DFT results

| Crystal | Space group | Case | Method | Bulk elastic modulus [GPa] |
|---|---|---|---|---|
| Hf2MoCd | P4/mmm | on the lattice of Hf2MoIn | DFT (PBEsol) | 123 |